Calculated properties

Formula	Symmetry	Functional	Remark	ΔH_mix relative to W4Se3Te5 (Cm) and W4S3Te5 (Cm) [meV atom⁻¹]
W4Se2STe5	Cm	hybrid DFT (HSE06)	doubtful: it includes the strain energy of another functional's geometry	1.684